{"compound": "non-crystalline SiO2 with 4.1 surface OH groups per square nanometer", "system": "reaction O-H* + Ru(tmm)(CO)3 → O-Ru(CO)3(tmm·H)* (Ru(tmm)(CO)3 = tricarbonyl(trimethylenemethane)ruthenium) at a full inhibitor layer of butyltrihydroxysilane (bound by Si(nBu)(OH)3 + H* → SiC4H11O2* + H2O; 2.8 per nm²), less one molecule per cell,, supercell area of 1.45 nm²", "method": "HSE06-D3(BJ)//r2SCAN+rVV10", "remark": "not checked against measurements; one patch of a glass that a learned potential made; the slab has a lower form", "apparent barrier (transition state vs. separated reactants) [eV]": 0.35, "ETS − EIS, with the adsorbed state as initial state (IS) [eV]": 1.01, "ΔETS = ETS(with inhibitor) − ETS(without inhibitor), best site on each surface [eV]": 0.23, "ΔE_rxn (separated reactants → adsorbed products) [eV]": -0.49}
{"compound": "amorphous Si3N4 with 4.3 NH2 and 4.3 NH per 100 Å² of surface", "system": "reaction N-H* + MoO2Cl2 → N-MoO2Cl* + HCl at a full inhibitor layer of acetic acid (bound by AcOH + NH2* → C2H3O2* + NH3; 4.3 per nm²), supercell area of 1.16 nm²", "method": "ωB97M-V//r2SCAN+rVV10", "remark": "not checked against measurements; its edge-sharing tetrahedra may be unusually reactive; one patch of a glass that a learned potential made; the slab has a lower form", "apparent barrier (transition state vs. separated reactants) [eV]": 0.54, "ETS − EIS, with the adsorbed state as initial state (IS) [eV]": 1.62, "ΔE_rxn (separated reactants → adsorbed products) [eV]": -0.30, "energy of the separated products relative to the separated reactants [eV]": 0.03}
{"compound": "bare ruthenium(0001)", "system": "reaction [C2H3O2]* + Ru(dmbd)(CO)3 → [C2H3O2]Ru(dmbd)(CO)2* + CO (Ru(dmbd)(CO)3 = tricarbonyl(2,3-dimethylbutadiene)ruthenium) at a full inhibitor layer of acetic acid (bound by AcOH → C2H3O2* + ½ H2; 7.6 per nm²), supercell area of 1.57 nm²", "method": "r2SCAN+rVV10", "remark": "not checked against measurements; an unconfirmed saddle", "apparent barrier (transition state vs. separated reactants) [eV]": 1.95, "ETS − EIS, with the adsorbed state as initial state (IS) [eV]": 2.39}